Co2AgAl [P-6m2], (11-20) surface, 6.7 Å film; PBEsol; surface energy σ: 1.71 J/m²
marcasite-type platinum dibismuthide; vdW-DF-cx (remark: doubtful: it includes the strain energy of another functional's geometry); enthalpy of formation: -0.13 eV atom⁻¹
cubic lithium sulphide, (1 1 0) slab, film 22.1 angstroms in thickness; SevenNet-0 (machine-learned potential); surface energy σ: 0.44 J/m²
AgZn2Ga [P4/mmm], Al substituting for Zn, 1 in 16; PET-OMat-S (machine-learned potential); substitutional energy: 0.09 eV
Nb2IrCo3 [P63/mmc], (10-10) surface, 12.3 Å film; r2SCAN+rVV10; surface energy σ: 3.04 J/m²
RuCu4Al5 [Cm], point defect Ru(Al)^0 (next to 5 Al, 5 Cu and 1 Ru), 30-atom supercell; HSE06; electronic density of states near the Fermi level (within about 0.4 eV): 0.301 states/eV per atom
CaNbPd6 [P4/mmm], point defect Mg(Ca), 1/4 substitution; PBEsol; substitutional energy: 0.04 eV
TiSn2S6 [P-31m]; HSE06+D3; computed electronic band gap: 1.15 eV
Ta6V7 [R-3m], (10-11) slab, film 8.5 angstroms in thickness; PBEsol; workfunction: 4.11 eV
MnBiS2 [C2/m]; HISS; electronic density of states near the Fermi level (within about 0.4 eV): 0.379 states/eV per atom; electron spin polarization in an energy window around E_F: 68.98 %; maximum site-projected spin moment: 4.296 μ_B
B2 CoGa, point defect Fe(Ga), 1/16 substitution; BEEF-vdW (remark: doubtful: it includes the strain energy of another functional's geometry); substitutional energy: 0.34 eV
MgCdZn4O6 [P3], point defect Mg(Zn)^0 (site 1 of 2), 36-atom supercell; LDA; computed max. energy gap near E_F: 0.914 eV; computed gap between the highest occupied and lowest unoccupied levels: 0.914 eV
Ti5In6 [Immm], (0 0 1) slab, film 19.8 angstroms in thickness; r2SCAN+D3(BJ); computed electronic band gap: 0.00 eV
ordered In3Se0.5S0.5 [P2/m]; r²SCAN; electronic density of states near the Fermi level (within about 0.4 eV): 0.353 states/eV per atom; formation energy referenced to the R-3m phases of In3Se and In3S: 3.085 meV per atom
Co2Ge3O8 [C2/m], (1 0 0) slab, film 14.3 angstroms in thickness; r2SCAN+rVV10; maximum site-projected spin moment: 2.603 μ_B
CsRbAg2ZrTe4 [P2], point defect Ag(Zr)^0, 36-atom supercell; LDA (remark: doubtful); net spin magnetic moment per cell: 0.003 μ_B; maximum site-projected spin moment: 0.001 μ_B